At the r2SCAN+rVV10 level, Sn₇PbSr₈K₈HCl₃₈F (space group P1, triclinic) shows a density ρ of 3.37 g cm⁻³ and an E_hull (compound itself excluded from the hull) of 29 meV per atom.
At the r2SCAN+rVV10 level, HfI₄ (space group C2/c, monoclinic) shows a B_0 of 12 GPa.
According to derived from a search for surface states (r2SCAN+rVV10), Mg6SbAsN2 (space group P4/mmm) (remark: may differ on a face or cut of like energy) has a semi-local surface gap normalised to the bulk value, E_g,surf/E_g,bulk of 77 %.
According to DFT-r2SCAN, the (130) surface of AgSbO3 (space group Cmcm) has a surface energy per unit area of 1.0 J/m².
At the r2SCAN+rVV10 level, Ca₃Te₂Se (space group P6₃/mmc, hexagonal) shows a density ρ of 4.19 g cm⁻³, an E_hull (compound itself excluded from the hull) of 57 meV per atom and a crystal binding energy relative to isolated atoms of 4.40 eV atom⁻¹.
At the DFT-r2SCAN level, the (012) surface of Nb6O (space group Fddd) shows a work function Φ of 3.9 eV.
At the DFT-r2SCAN level, a (0 0 1)-oriented surface of Ti₅Li₄O₁₂ (space group C2/c, monoclinic) shows an ionisation energy of 6.8 eV.
At the r2SCAN+rVV10 level, a (1 0 1)-oriented surface of Rh₁₂InSb₁₀Se₁₃ (space group P1, triclinic) shows a surface energy per unit area of 1.1 J/m².
At the DFT-r2SCAN level, a (1 0 3)-oriented surface of Fe₂CaAs₂ (space group I4/mmm, tetragonal) shows a surface energy per unit area of 0.7 J/m².
At the DFT-r2SCAN level, neutral v_Os in OsEr (space group Pm3̄m, cubic) (Os-rich conditions) shows a defect formation energy of -0.2 eV.
According to DFT-HSE06, half-Heusler HfPdSn (space group F-43m) has a calculated direct band gap of 1.77 eV and a calculated band gap in the presence of spin-orbit coupling of 0.58 eV.
At the DFT-r2SCAN level, IrCo₃Si₂P₂ (space group P2₁, monoclinic) shows a V/N of 12 Å^3/atom.